Ti3MoN2 (Imm2), (100) surface, 4.1 Å film by LDA => surface formation energy 2.2 J m-2
(100) MnP-type GeNi surface, 5.3-Å-thick slab by GGA-PBEsol => surface formation energy 1.9 J m-2
Ir2Pd (I4/mmm), (100) surface, 6.9 Å film by GGA-PBE => surface formation energy 2.5 J m-2
(010) monoclinic O2Zr surface, 7.9-Å-thick slab by rigid-ion Morse (force field) => surface formation energy 3.8 J m-2 [experimental value: O2Zr (monoclinic, P21/c): mean surface energy 3.4 J/m² (surface enthalpy, anhydrous surface, averaged over facets, calorimetry on nanoparticles)]
(0001) rhombohedral gallium arsenide GaAs surface (No. 166), 20.0-Å-thick slab by WC (remark: doubtful: it includes the strain energy of another functional's geometry) => surface formation energy 1.3 J m-2 [experimental value: GaAs (F-43m): surface energy 0.76 J/m² (single crystal, (110) face, double cantilever beam)]
(100) tetragonal cadmium mercury sulfide CdHg4S5 surface (No. 119), 4.2-Å-thick slab by MACE-MPA-0 (machine-learned potential) => surface formation energy 0.1 J m-2
(010) monoclinic hafnium zirconium silicide HfZrSi2 surface (No. 11), 3.8-Å-thick slab by GGA-PBE => surface formation energy 1.9 J m-2
(0001) hexagonal titanium selenide Ti3Se4 surface (No. 176), 5.3-Å-thick slab by GGA-PBE => surface formation energy 0.7 J m-2
(100) tetragonal GeSiW surface (No. 107), 4.9-Å-thick slab by LDA (remark: doubtful: it includes the strain energy of another functional's geometry) => surface formation energy 2.4 J m-2
hexagonal HfZr intermetallic (No. 187), (11-20) slab, 7.9-Å-thick slab by GGA-PBE (remark: doubtful: it includes the strain energy of another functional's geometry) => surface formation energy 1.9 J m-2
(010) monoclinic chromium fluoride CrF2 surface (No. 14), 9.3-Å-thick slab by PBE+U => surface formation energy 0.9 J m-2
(11-20) rhombohedral CIn2O surface (No. 160), 7.4-Å-thick slab by GGA-PBE => surface formation energy 0.9 J m-2
(100) monoclinic bismuth arsenide BiAs surface (No. 12), 3.6-Å-thick slab by GGA-PBE (remark: doubtful: it includes the strain energy of another functional's geometry) => surface formation energy 0.1 J m-2
GeS2 (P3221), (10-10) surface, 11.5 Å film by r²SCAN (remark: doubtful: it includes the strain energy of another functional's geometry) => surface formation energy 0.0 J m-2
orthorhombic Co4Pd intermetallic (No. 71), (010) slab, 7.1-Å-thick slab by PW91 (remark: doubtful: it includes the strain energy of another functional's geometry) => surface formation energy 2.4 J m-2
orthorhombic CaBi2 intermetallic (No. 63), (001) slab, 9.0-Å-thick slab by GGA-PBEsol => surface formation energy 0.6 J m-2